Computed values

According to ωB97M-V/SMD//B3LYP-D4 with no outer waters, the aqueous conversion of [CoF(OH)(H2O)4] (octahedral, quartet) to [CoF(OH)(H2O)3] (trigonal bipyramidal, quartet) (balanced by liquid water) (remark: not checked against measurements) has a standard Gibbs energy change at 25 °C of -0.3 kJ/mol.
According to BEEF-vdW on rescaled rev-vdW-DF2 geometries, a single silicon solute atom on a substitutional site 2.3 Å below the (111) surface of palladium (remark: the same calculation in rev-vdW-DF2 missed its lab check on pure metals) has a substitution energy (Si taken from solid Si, Pd returned to solid Pd) of -1.83 eV and a segregation energy (from the like site 4.5 Å deep, negative if this site is favored) of -0.06 eV.
At the HSE06 on r²SCAN geometries level, cubic SiC (3C, F-43m) with 3.12% of the silicon atoms replaced by germanium (1.5×10²¹ cm⁻³) (periodic array of neutral dopants, at the undoped r2SCAN lattice, no spin-orbit coupling) (remark: not checked against measurements) shows a band velocity relative to the undoped band's (corrected for the array's band folding, conduction band, at the level that one electron per dopant would reach) of 1, a spectral weight kept by the unfolded band (conduction band, at the level that one electron per dopant would reach) of 99 %, a share of the band on Ge (conduction band, at the level that one electron per dopant would reach) of 2.3 % and a share of the band on the replaced atom before doping (conduction band, at the level that one electron per dopant would reach) of 2.2 %.
At the PBEsol on HSE06 geometries level, the As_Si–V_C pair in 4H-carborundum in P6_3mc, hexagonal (4H polytype, charge +2, spin 1/2, on the hexagonal site of C and the hexagonal site of Si, about C3v symmetry, nucleus: Si with 3 C at 1.84 to 1.85 Å, 3.18 Å from the atom with the most spin, mean of 3 alike) shows a net spin on the atom (in its Voronoi cell) of 0.103 electrons.
According to r²SCAN + T-matrix and Boltzmann transport, bismuth substituting for aluminum in alpha-Al2O3 (neutral, defect concentration 1 × 10²⁰ cm⁻³) (remark: this method missed its lab check; may not be converged in the phonon mesh) has a lattice thermal conductivity at 300 K (perpendicular to c) of 24.1 W/(m K) and a lattice thermal conductivity at 300 K (along c) of 25.1 W/(m K).
According to transition-state theory on HSE06-D3(BJ)//r²SCAN+rVV10, H2 adsorbed on a full inhibitor layer of 2,2,6,6-tetramethyl-3,5-heptanedione (enol) (bound by Hthd + OH* → C11H19O2* + H2O; 1.4 per nm²) on a-SiO2 (4.1 OH/nm²) (1.45 nm² cell, gas at 10 Pa) (remark: r2SCAN+rVV10 missed its lab check on layers' densities and losses; one patch of a glass that a learned potential made; the reference surface relaxed to a lower form; the slab has a lower form) has a log10 of the equilibrium fractional coverage by the intact molecule, ignoring reactions (250 °C) of -8.6.
At the DFT (r2SCAN) level, a free-standing 0.66 nm thick (100) film of CoSi in P213 (12 atomic layers, both faces Co/Si-terminated and cut 0.87 Å above the next Co/Si layer, with 5.2 H atoms/nm² adsorbed in an ordered layer on the top face, 300 K, current along the less conductive in-plane <100> axis) (remark: not checked against measurements; magnetic here, unlike the bulk, perhaps spuriously; for the clean film: functionals differ widely on its moments) shows a ratio to the clean film's ballistic conductance (along the same crystal direction) of 0.605.
At the r²SCAN+rVV10 level, (001)-oriented polar orthorhombic HfO2 (space group Pca2_1) between short-circuited tantalum-terminated TaC(111) electrodes (8 cation planes thick, rock-salt TaC strained to fit the film, abrupt single-domain model, polarization counted from cubic fluorite, planes counted from the interface that the polarization points away from) (remark: not checked against measurements) shows a mean cation Bader charge in cation plane 1 of 2.32 e, a mean cation Bader charge in cation plane 2 of 2.65 e, a mean cation Bader charge in cation plane 3 of 2.65 e, a mean cation Bader charge in cation plane 4 of 2.65 e, a mean cation Bader charge in cation plane 5 of 2.66 e and a mean cation Bader charge in cation plane 6 of 2.66 e.
At the RPBE level, interfacial Ru in the Cu(111)/Ti-TiN(111) coincidence interface (Ti-terminated TiN) (one solute atom per 0.66 nm², matched at 4:3 surface cells, rotated by 30°, TiN strained by -2.4% and -2.4%) (remark: not checked against measurements; an idealized interface, with no sites tried inside the TiN) shows a segregation energy from a substitutional site in bulk Cu (negative if bound) (most stable site) of -0.90 eV.
At the ωB97M-V//ωB97X-D3(BJ) level, the gas-phase dissociation C2F2 → CF + CF (parent molecule: difluoroacetylene) (remark: not checked against measurements) shows a bond dissociation energy at 0 K of 4.87 eV.
According to r²SCAN+rVV10//rev-vdW-DF2, CH3C(O)CHC(O)CO on Cu(111) (remark: the same calculation in rev-vdW-DF2 missed its lab check) has a formation energy (against CH4(g), H2O(g) and H2(g)) of 7.97 eV.
According to transition-state theory on optB88-vdW//r²SCAN+rVV10, the reaction Hf(NEtMe)4 → Hf(NEtMe)3* + NEtMe* (Hf(NEtMe)4 = tetrakis(ethylmethylamido)hafnium) at a full inhibitor layer of bis(dimethylamino)dimethylsilane (bound by SiMe2(NMe2)2 → SiC4H12N* + C2H6N*; 1.3 per nm²) on bare W(110) surface (1.48 nm² cell, gas at 10 Pa) (remark: not checked against measurements; an unconfirmed saddle; the inhibitors move aside, over an unknown barrier; the top may be a constrained point on the way into the layer; with estimated vibrations) has a log10 of the rate constant of the reaction from the adsorbed state in s⁻¹ (250 °C) of -17.8.
At the RPBE//r²SCAN+rVV10 level, the reaction Hf* + 4 F* + Ga(NMe2)3(g) → Hf vacancy + HfF3(NMe2)(g) + GaF(NMe2)2(g) at a top Hf atom (originally bonded to 5 F and 1 O) on am-HfO2 with 6.7 F per nm² of surface (1.19 nm² cell) (remark: r2SCAN+rVV10 missed its lab check on which materials etch; one patch of a glass that a learned potential made; the surface is metastable, as it has a lower form) shows an overall reaction energy per atom removed of 1.78 eV.
According to rev-vdW-DF2, one Mn atom on a free-standing pristine NbS2 monolayer with the trigonal prismatic 1H structure (at the transition state for passing through) has a deformation energy of the sheet of 3.04 eV.
According to r²SCAN-D4//ωB97X-D3(BJ), the gas-phase dissociative electron attachment e⁻ + SiMeF2 → SiMeF⁻ + F (remark: not checked against measurements) has a thermochemical threshold energy at 0 K of 4.88 eV.
At the ωB97M-V//ωB97X-D3(BJ) level, the gas-phase dissociative ionization e⁻ + SiMe2(NHtBu) → SiMe2 + NHtBu⁺ (rearranged) + 2 e⁻ (remark: not checked against measurements) shows a thermochemical threshold energy at 0 K of 7.97 eV.
According to harmonic transition-state theory on r²SCAN+rVV10//rev-vdW-DF2, the surface dissociation step COOH* + * → CO2* + H* on Al/Ir-terminated IrAl(110) (remark: the same calculation in rev-vdW-DF2 missed its lab check on barriers) has a log10 of the forward rate constant in s⁻¹ (200 °C) of 4.2, a log10 of the forward rate constant in s⁻¹ (300 °C) of 5.7, a log10 of the forward rate constant in s⁻¹ (400 °C) of 6.8 and a log10 of the backward rate constant in s⁻¹ (300 °C, per site at unit coverages) of 4.4.
At the harmonic transition-state theory on RPBE//rev-vdW-DF2 level, hfac* + H2O* → Hhfac* + OH* on Rh(111) (Hhfac: hexafluoroacetylacetone (enol), hfac: hexafluoroacetylacetonate) (remark: the saddle is mainly another motion than the bond's breaking) shows a log10 of the forward rate constant in s⁻¹ (200 °C, per site at unit coverages) of 7.6, a log10 of the forward rate constant in s⁻¹ (300 °C, per site at unit coverages) of 8.1, a log10 of the forward rate constant in s⁻¹ (400 °C, per site at unit coverages) of 8.5 and a log10 of the backward rate constant in s⁻¹ (300 °C, per site at unit coverages) of 11.9.
According to r²SCAN+rVV10, the reaction Si-N + H2O → Si-OH + H-N of one molecule with one Si-N bond in hydrogenated amorphous silicon nitride (SiN:H) with 20% H (modelled as Si44N62H26) (at one 1.74 Å bond picked for a low transition state, with the attacked Si bonded to 4 N, and the leaving N to 1 H and 2 Si at angles of 115° and 124° to the bond) (remark: barely checked against measurements; the glass is a bond-switching model; probably about 0.2 eV too low, to judge by coupled cluster on molecules; next to no barrier is left with zero-point energy; the attacked bond doesn't fully break) has an activation barrier (from the molecule's lowest state beside the bond) of 0.08 eV.
According to DFT (LDA), Pca2₁ HfO2 with 3.12% Mg on cation sites, compensated by vacancies on 1.56% of O sites ((001) film at +1% biaxial strain, one quasi-random Hf31MgO63 cell, uniform polarization reversal through the tetragonal structure) (remark: the same calculation in r2SCAN+rVV10 missed its lab check; the tetragonal structure is distorted; real films switch at far lower fields) has an intrinsic coercive field from the path's steepest slope (forward) of 16.4 MV/cm and an intrinsic coercive field from the path's steepest slope (backward) of 14.5 MV/cm.
At the ωB97M-V/SMD//B3LYP-D4 with 12 explicit outer waters level, aqueous [Ge(H2PO4)(OH)3(H2O)] (trigonal bipyramidal, singlet, ligand bound by 1 phosphoryl O, protonated at phosphoryl O ×2; ligand, in any protonation state: phosphate) shows a total intrinsic atomic orbital charge on the outer waters of 0.38 e.
According to RPBE, an Ag self-adatom at a close-packed step on Ag(100) (remark: the same calculation in r2SCAN+rVV10 missed its lab check on metal adatoms) has an adsorption energy at the step's foot, from the free atom (negative if bound) of -1.818 eV.
At the ωB97M-V/C-PCM//B3LYP-D4 level, the aqueous cleavage of the Si-O bond of SiF-O at a corner of the cage Si4O6, whose other corners bear H (a cluster model of SiO2) by HF2⁻ (3 further explicit waters, etchant at 1 mol/L, associative path) (remark: this method missed its lab check) shows a Gibbs energy barrier at 25 °C (largest rise from the reactants or any minimum reached first) of 38.6 kJ/mol and a log10 of the Eyring rate per bond in s⁻¹ (25 °C, 1 mol/L of etchant) of 6.0.
According to DFT (r2SCAN), a vacancy of O in HfZrO4 in Pc (polar orthorhombic phase, Hf and Zr in alternate (001) planes, charge -2, on the O site with 2 Hf at 2.13 to 2.25 Å and 2 Zr at 2.13 to 2.26 Å, atom: O with 1 Hf at 2.08 Å and 2 Zr at 2.11 to 2.23 Å, 4.2 Å from the defect) (remark: the vacancy's electrons may be shared out unevenly) has a Bader charge of O (ground state) of -1.33 e and a change in the Bader charge of O (from the perfect crystal) of -0.01 e.
At the RPBE//r²SCAN+rVV10 level, the reaction H* + H* → H2(g) (recombinative desorption) at the two atoms of one dimer (Si-H and Si-H) on H-covered Si(001)-2×1, with one As atom in the nearest like top site that isn't bonded to the site (no H on As, 2.36 nm² cell) (remark: r2SCAN+rVV10 missed its lab check on barriers) shows an activation barrier of 2.53 eV and a reverse barrier (from the adsorbed products) of 0.67 eV.
At the DFT (r2SCAN) level, N_O in a-InGaZnO4 (cooling rate 3 K/ps) (charge -1, as a nitride ion, with N bonded to Ga at 1.85 Å, Zn at 1.93 Å, In at 2.11 Å, In at 2.20 Å) (remark: a learned potential made the glass) shows a highest harmonic wavenumber of the defect's atoms, with the host held of 701 cm-1 and a Bader charge of that N of -1.55 e.
At the r²SCAN on HSE06 geometries level, a vacancy of N next to interstitial H in β-Si3N4 in P63/m (charge +1, spin 1/2, on the N site with 3 Si at a mean 1.73 Å, about Cs symmetry, nucleus: N with 3 Si at 1.71 to 1.74 Å, 3.8 Å from the atom with the most spin, mean of 2 alike) (remark: this charge is never the stable one) shows a quadrupole coupling eQVzz/h of ¹⁴N of -2.13 MHz and a net spin on the atom (in its Voronoi cell) of 0.024 electrons.
At the r²SCAN-D4//ωB97X-D3(BJ) level, the gas-phase dissociation InCl3(NHMe2) → InCl2(NHMe2) + Cl (remark: not checked against measurements) shows a bond dissociation energy at 0 K of 3.99 eV.
According to DD-RSH-CAM, interstitial Cl in Zn2SnO4 in P4122 (remark: a lower state may be missing; a further charge may be stable; this method missed its lab check) has a lowest stable charge of -1 e.
According to DFT (r2SCAN), a Ga atom (bonded to 4 O; to 5 O without the defect; 3.98 Å from the defect) at an O vacancy holding one H (charge +1; as H on metal; the missing O was bonded to 2 In and 2 Ga; nearest metals In at 2.2 Å, Ga at 2.4 Å, Ga at 2.4 Å, In at 2.8 Å and Ga at 3.4 Å) in amorphous In-Ga mixed oxide with a molar In-to-Ga ratio of 1:1 (remark: such values missed their lab check; a learned potential made the glass) has a quadrupole coupling C_Q of ⁷¹Ga of -23.6 MHz and a field-gradient asymmetry η of 0.40.
At the LAK on r²SCAN geometries level, an O atom (bonded to 2 Ga and 1 Zn at 1.82 to 1.91 Å) in amorphous indium gallium zinc oxide with an atomic ratio of In:Ga:Zn = 3:1:1 (defect-free, quenched sample 3) (remark: such values missed their lab check; a learned potential made the glass) shows a quadrupole coupling C_Q of ¹⁷O of 4.25 MHz.
At the RPBE//r²SCAN+rVV10 level, initially bare Ir(111), after adsorbing 3.9 Cl per nm² (0.76 nm² cell) (remark: r2SCAN+rVV10 missed its lab check on level shifts) shows a work function of 4.77 eV and a change in work function from the unmodified surface of -0.59 eV.